crystal	symmetry	theory	remark	energy of formation [eV per atom]	measured
Ba2CaSnS4	P2/m	PBEsol+D3(BJ)	doubtful: it includes the strain energy of another functional's geometry	-1.81	-
MgTiRhAl	F-43m	optB88-vdW	-	-0.57	-
KNa2P	Fm-3m	optPBE-vdW	-	-0.36	-
Nb6MoSn	Pm-3	optB88-vdW	-	-0.08	-
Sn2GaSbS5	R3m	rVV10	-	-0.48	-
Ca2HgZn3O6	P3m1	r²SCAN	-	-1.76	-
Zr4N3	Cmmm	vdW-DF2	-	-1.69	-
NbV3Ni2	Fmm2	r²SCAN	-	-0.06	-
Hf3TaPd2Si4	Cm	r²SCAN	-	-0.82	-
MgZn2SeTe2	P3m1	r²SCAN	-	-0.78	-
LuInB2O6	R-3	OFR2	-	-2.62	-
Ti2Pt2Cu2InAl	P-4m2	r²SCAN	-	-0.66	-
Zr2GaN	P6_3/mmc	r²SCAN	-	-1.28	-
Rb4K2Au4BrCl	Imm2	r²SCAN	-	-0.90	-
NbMoSi4	C2/m	r²SCAN	-	-0.44	-
Ba3Ti2O6	I4/mmm	DFT-LDA	doubtful: it includes the strain energy of another functional's geometry	-3.26	-
RbCs2As	Fm-3m	r²SCAN	-	-0.35	-
Ga3P2As	I-4m2	SCAN	doubtful: it includes the strain energy of another functional's geometry	-0.42	-
SrGaAlS4	P4/nbm	HSE	-	-1.47	-
SrPdAg4	P-6m2	GGA-PBEsol	-	-0.26	-
Hf2Co4AgAu	I4/mmm	DFT-LDA	doubtful: it includes the strain energy of another functional's geometry	-0.24	-
LaZn2Ge2	P-3m1	MACE-MPA-0 (machine-learned potential)	-	-0.42	-
CsLaIn2Br6	R3	AM05	-	-1.45	-
ZnAl4As4S	R3m	GAM	-	-0.01	-
MgCdZn3Se5	Imm2	r²SCAN	-	-0.94	-
Cu3AuSn4Sb4	P-43m	r²SCAN	-	0.10	-
Mg2Ga	P-62m	HSE	doubtful: it includes the strain energy of another functional's geometry	-0.15	Mg2Ga (P-62c): formation enthalpy -27.2 kJ/mol, or -0.0941 eV/atom (derived from measured fusion and liquid mixing enthalpies, fusion and mixing calorimetry)
Hg6S5Se	C2/m	HSE	-	-0.03	-
Pt4Pd6LiAu	I4/mmm	AM05	doubtful: it includes the strain energy of another functional's geometry	-0.11	-
BaSrPtI	P2_1/m	r2SCAN+SOC	-	-1.30	-
MgIn2SeS3	P1	r²SCAN	-	-1.00	-
TiOs2Si	Fm-3m	r²SCAN	-	-0.71	-